## the gas-phase protolysis AlCl3 + N2H4 → Al(NH2NH)Cl2 + HCl
collision-limit rate theory on PW6B95-D3(BJ)//ωB97X-D3(BJ) results
remark: the same calculation in ωB97M-V missed its lab check on rates; no saddle was found, and the real rate may be far lower; the pair may be trapped as a complex; a second search found a slower path, over a saddle
upper limit to log₁₀ k at 100 °C (high-pressure limit, k in cm³ molecule⁻¹ s⁻¹): -15.4
upper limit to log₁₀ k at 200 °C (high-pressure limit, k in cm³ molecule⁻¹ s⁻¹): -14.1
upper limit to log₁₀ k at 300 °C (high-pressure limit, k in cm³ molecule⁻¹ s⁻¹): -13.3
upper limit to log₁₀ k at 400 °C (high-pressure limit, k in cm³ molecule⁻¹ s⁻¹): -12.7

## adsorbate-free GaAs(111)A in its (2×2) phase, reaction GaCH3(g) → GaCH3* (adsorption of a growth species), 1.66 nm² surface cell
RPBE//r²SCAN+rVV10 results
remark: not checked against measurements
energy change on adsorption ΔE: 0.28 eV

## formation of HCOO* and H* from HCOOH* on the Rh(111) slab with Cp preadsorbed at a surface density of 1.9 nm⁻², surface cell area 1.57 nm²
harmonic transition-state theory on RPBE//rev-vdW-DF2 results
remark: any barrier to entering the layer is left out
log10 of the reactive sticking coefficient at 300 °C, neglecting site blocking by the layer: -5.4

## near-interface Si_Ga in a-SiO2/a-InGaZnO4 (model 2), depth in a-InGaZnO4 = 4.2 Å, relative to interface 1
TASK results
remark: one site in one model; shallow levels aren't counted
q for E_VBM ≤ EF ≤ E_CBM in a-InGaZnO4: 1 e

## isolated neutral Se–Pt diatomic system, most stable electronic state found
scalar-relativistic r²SCAN results
highest occupied one-electron energy level at an internuclear separation of 0.35 Å: -4.07 eV
highest occupied one-electron energy level at an internuclear separation of 0.4 Å: -4.94 eV
highest occupied one-electron energy level at an internuclear separation of 0.45 Å: -5.75 eV
highest occupied one-electron energy level at an internuclear separation of 0.5 Å: -5.62 eV
highest occupied one-electron energy level at an internuclear separation of 0.6 Å: -5.56 eV
highest occupied one-electron energy level at an internuclear separation of 0.7 Å: -5.73 eV

## Si(100)-2×1 slab with the dangling bond of every dimer atom saturated by one H, reaction Si-H* + Si2Cl6 → Si-Cl* + SiH(SiCl3)Cl2 (ligand's swap with surface hydrogen; SiCl3 = trichlorosilyl), 1.18 nm² supercell
HSE06-D3(BJ)//r²SCAN+rVV10 with a ωB97M-V cluster correction results
remark: not checked against measurements
activation energy from the adsorbed state: 1.67 eV
TS energy relative to isolated reactants: 1.00 eV
reverse barrier from the adsorbed products: 1.54 eV
overall activation energy (maximum energy increase from any state to any later state, including desorption): 1.67 eV

## aminated monoclinic HfO2(001), with 3.8 bridging NH2 and 3.8 bridging OH per nm², aniline adsorbed, 1.06 nm² cell
transition-state theory on optB88-vdW//r²SCAN+rVV10 results
remark: not checked against measurements; the slab has a lower form
Arrhenius activation energy Ea,des for desorption of the intact molecule, T = 250 °C: 0.86 eV
base-10 logarithm of the rate constant for desorption of the intact molecule in s⁻¹ at 150 °C: 7.5
base-10 logarithm of the rate constant for desorption of the intact molecule in s⁻¹ at 250 °C: 9.5
base-10 logarithm of the rate constant for desorption of the intact molecule in s⁻¹ at 350 °C: 10.8
base-10 logarithm of the rate constant for desorption of the intact molecule in s⁻¹ at 450 °C: 11.7

## a-InGaZnO (In:Ga:Zn = 1:4:1), O atom (bonded to 1 In and 2 Ga at 1.87 to 2.39 Å), defect-free quenched configuration #1
LAK on r²SCAN geometries results
remark: such values missed their lab check; a learned potential made the glass
¹⁷O C_Q: 4.48 MHz

## gaseous PHMe2, name: dimethylphosphine
B2GP-PLYP-D3(BJ)//ωB97X-D3(BJ) results
IE_v: 8.93 eV

## vapor-phase elimination of atomic H from NiH2 to give NiH
ωB97M-V//ωB97X-D3(BJ) results
remark: not checked against measurements; a ground state's spin is unsure
BDE at 0 K: 1.96 eV

## a free-standing (100) film of 6 cation layers cut from polar orthorhombic (Pca21) ZrO2, polar axis c, with 1 × (O replaced by 2 Cl) on each face per 26 Å² cell
r²SCAN+rVV10 results
remark: not checked against measurements; the k-mesh can miss a band edge
mean ionization potential (IP) of the top and bottom surfaces: 8.34 eV
Eea averaged over the two sides: 4.44 eV
calculated bandgap (counting any surface states): 3.90 eV

## a-InGaZnO (In:Ga:Zn = 2:1:2), O atom (bonded to 1 In and 2 Zn; 3.73 Å from the defect) at an O vacancy holding one H (charge -1; as H on metal; the missing O was bonded to 1 In, 1 Ga and 1 Zn; nearest metals Ga at 1.8 Å, Zn at 2.0 Å, In at 2.5 Å, Zn at 3.0 Å and Zn at 3.3 Å)
HSE06 on r²SCAN geometries results
remark: such values missed their lab check; a learned potential made the glass; it may ionize in a larger cell; metals trap two of the electrons, and in HSE06 such forms are almost never as stable as charge +1; includes a lasting rearrangement of the glass
¹⁷O C_Q: 4.38 MHz

## low-density amorphous structure of InGaZnO4 at 4.75 grams per cubic centimetre, O atom (bonded to 2 Ga and 1 Zn; 3.98 Å from the defect) at an O vacancy (charge 0; the missing O was bonded to 2 In, 1 Ga and 1 Zn; nearest metals Ga at 2.0 Å, Zn at 2.5 Å, In at 2.6 Å, In at 2.9 Å and Zn at 3.3 Å)
r2SCAN results
remark: not checked against measurements; a learned potential made the glass; with the core hole its sign may differ
initial-state ΔBE(O 1s) vs. the O mean in the defect-free film: -0.10 eV
O 1s binding energy shift without final-state effects, relative to the same atom in the absence of the defect: -0.23 eV

## CH3C(C)C(CH)CH3(a) → CH3C(C)CCH3(a) + CH(a) on the ruthenium (0001) surface
rev-vdW-DF2 results
breaking C–C bond length in the transition state: 1.94 Å
ν_imag of the transition state (magnitude, slab frozen): 355 cm⁻¹
net QTAIM charge on the adsorbate in the transition state: -0.96 e
ΔZPE‡ (forward): -0.05 eV

## LuNi2Si2 in I4/mmm, (111) top surface, current in that plane and perpendicular to [1-10], single crystal with fully diffuse surfaces
r²SCAN + a Boltzmann size-effect model results
remark: not checked against measurements; its bulk resistivity comes from a calculation that missed its lab check
295 K resistivity of a square nanowire, 5 nm × 5 nm cross-section: 25.0 micro-ohm cm
295 K resistivity of a square nanowire, 10 nm × 10 nm cross-section: 18.5 micro-ohm cm
295 K resistivity of a square nanowire, 20 nm × 20 nm cross-section: 15.2 micro-ohm cm

## N_O in amorphous In-Ga oxide (In:Ga = 1:1), O site originally coordinated by Ga (1.81 Å) and two In (2.05 and 2.21 Å)
HSE06 (relaxed in HSE06) results
remark: a learned potential made the glass; not checked against measurements, and a related check on crystals missed; one site in one model
transition level ε(1+/0) measured down from the CBM: 0.74 eV
transition level ε(0/1-) measured down from the CBM: 0.93 eV
transition level ε(1+/1-) measured from the VBM: 1.81 eV
transition level ε(1+/0) measured from the VBM: 1.91 eV
transition level ε(0/1-) measured from the VBM: 1.72 eV

## a-InGaZnO (In:Ga:Zn = 2:3:1), Ga atom (bonded to 5 O and 1 H; to 4 O without the defect; 1.87 Å from the defect) at interstitial H (charge -1; as H on metal; nearest metals Zn at 1.6 Å, Ga at 1.9 Å, Zn at 2.3 Å, Ga at 2.8 Å and Ga at 3.0 Å)
LAK on r²SCAN geometries results
remark: such values missed their lab check; a learned potential made the glass; usually not the lowest form at this charge
C_Q (e²qQ/h) of ⁷¹Ga: -18.7 MHz

## gas-phase reaction GaF → Ga + F
a collision-limit estimate on ωB97M(2)//PBE0-D3(BJ) results
remark: not checked against measurements
log10 of an upper bound on the high-pressure rate constant in s⁻¹ at 200 °C: -48.9
log10 of an upper bound on the high-pressure rate constant in s⁻¹ at 300 °C: -37.7
log10 of an upper bound on the high-pressure rate constant in s⁻¹ at 400 °C: -29.8

## Li2AgIn in F-43m, r2SCAN structure
HSE06 results
G/A (ballistic) across (001): 0.778 ×10¹⁵ S/m²
G/A (ballistic) across (110): 0.756 ×10¹⁵ S/m²
G/A (ballistic) across (111): 0.780 ×10¹⁵ S/m²

## CH3CH(CH3)CH3(a) → CH3CH(CH2)CH3(a) + H(a) on the Al-terminated (110) face of Al3Ti
rev-vdW-DF2 results
remark: this method missed its lab check
intrinsic activation energy of the surface step, from the adsorbed reactant: 1.69 eV
TS energy vs. gas-phase reactant: 1.35 eV

## orthorhombic Ta3N5, Cu interstitial (Cu_i)
HSE06 results
remark: a lower state may be missing; less sure for a partly filled d or f shell; this method missed its lab check
transition level ε(2+/1+) measured from the VBM: 0.56 eV
transition level ε(2+/1+) measured down from the CBM: 1.71 eV

## amorphous WO3 with 4.1 OH per nm² (a model of tungsten's native oxide), inhibitor layer of trimethoxy(propyl)silane (bound by Si(nPr)(OMe)3 + H* → SiC5H13O2* + CH4O), 1.46 nm² cell
r²SCAN+rVV10 results
remark: this method missed its lab check on layers' densities and losses; one patch of a glass that a learned potential made
ΔE per molecule added, θ = 0 → 0.7 nm⁻²: -0.96 eV
ΔE per molecule added, θ = 0.7 → 1.4 nm⁻²: -0.61 eV
ΔE per molecule added, θ = 1.4 → 2 nm⁻²: -0.72 eV
ΔE per molecule added, θ = 2 → 2.7 nm⁻²: 0.34 eV

## single Si adatom on the Rh/Si-terminated surface of the MnP-type RhSi(010) slab, bulk-truncated surface
PBEsol + transition-state theory with r²SCAN vibrations results
remark: the same calculation in r2SCAN missed its lab check on pure metals' adatoms
log10 of the single-defect diffusivity transverse to [100] in cm² s⁻¹ at 300 °C: -12.5
common logarithm of the surface mass-transport product δD (cm³/s) across [100] in stoichiometric material at 100 °C: -31.1
common logarithm of the surface mass-transport product δD (cm³/s) across [100] in stoichiometric material at 300 °C: -23.6
common logarithm of the surface mass-transport product δD (cm³/s) across [100] in stoichiometric material at 400 °C: -21.5

## orthorhombic Ni2Si(100) surface in Pnma, outer planes as cut: Ni/Ni/Ni/Ni at depths of 0.0/0.6/1.1/1.7 Å, axes: 5.0 × 3.7 × 7.0 Å
r²SCAN+rVV10//rev-vdW-DF2 results
remark: not checked against measurements
work function φ: 4.45 eV
experimental value: Ni2Si (Pnma): work function 4.94 eV

## the gas-phase dissociative ionization e⁻ + TaH2F2 → TaH2F + F⁺ + 2 e⁻
PBE0-D3(BJ)//ωB97X-D3(BJ) results
remark: not checked against measurements
thermochemical threshold at 0 K: 23.95 eV

## a free-standing (101) film of 6 cation layers cut from tetragonal (P42/nmc) HfO2, indexed on a 3.6 × 3.6 × 5.2 Å cell, 1×2 cell, bare, doped with 2 Al for Hf and 1 O vacancy per 89 Å² cell, dopants in the middle layers
r²SCAN+rVV10 results
remark: not checked against measurements; the doped film is only metastable; the k-mesh can miss a band edge
surface ionization potential on the side where the vacuum level lies higher: 7.25 eV
ionisation energy on the lower-vacuum-level side: 7.06 eV
higher-vacuum-level-side electron affinity: 2.67 eV
electron affinity (EA) on the lower-vacuum-level side: 2.48 eV
calculated bandgap (counting any surface states): 4.58 eV

## CuAl2 in I4/mcm, interstitial Cl, most stable site, Cl next to 4 Al, Cl taken from HCl with release of H2
RPBE on rescaled r²SCAN geometries results
remark: not checked against measurements
solution energy without ZPE correction: 2.25 eV
energy of dissolution (r2SCAN ZPVE included): 2.24 eV

## S adatom defect on a suspended 1T-HfS2 monolayer
HSE06 results
remark: a charge is only barely stable
charge state with the lowest formation energy at midgap EF: 0.00 e
stable charge state, max.: 2 e
lowest stable charge state: -2 e

## [Ge(OH)(H2O)3]⁺ dissolved in water, seesaw-shaped, spin multiplicity 1
B3LYP-D4/C-PCM with no outer waters results
max. harmonic vib. freq.: 3819 cm⁻¹

## (111) face of molybdenum with one carbon atom incorporated substitutionally in its first atomic layer, C moves off-site on relaxation
RPBE on rescaled rev-vdW-DF2 geometries results
remark: the same calculation in rev-vdW-DF2 missed its lab check on pure metals
E_sub (C from CH4(g) − 2 H2(g), Mo to Mo(s)): 1.91 eV
ΔE_seg (this site minus the equivalent site at 5.2 Å depth): -2.21 eV

## a-SiO2, surface OH number density = 4.1 per nm², etch step (*O)2SiF(OH) + HF(g) → (*O)SiF2(OH) + *OH (HF breaking the Si-O back bond), one Si at the site coordinated before the step to F at 1.59 Å and O at 1.59, 1.61 and 1.63 Å, 1.45 nm² simulation cell
r²SCAN+rVV10 results
remark: one patch of a glass that a learned potential made; one site of one small amorphous model; the reference surface relaxed to a lower form; the surface is metastable, as it has a lower form
ZPVE correction to the activation barrier from the adsorbed state: -0.06 eV
ZPE correction to the transition-state energy (vs. separated reactants): 0.02 eV
change in zero-point energy on adsorption, before reaction: 0.08 eV
zero-point vibrational energy correction to the reaction energy, separated reactants to product: 0.08 eV

## a-InGaZnO (In:Ga:Zn = 1:3:6), Zn atom (bonded to 3 O; to 4 O without the defect; 2.34 Å from the defect) at an O vacancy (charge 0; the missing O was bonded to 1 Ga and 3 Zn; nearest metals Zn at 1.5 Å, Ga at 1.5 Å, Zn at 2.0 Å, Zn at 2.3 Å and Zn at 3.4 Å)
LAK on r²SCAN geometries results
remark: such values missed their lab check; a learned potential made the glass
QCC C_Q for Zn-67: 54.8 MHz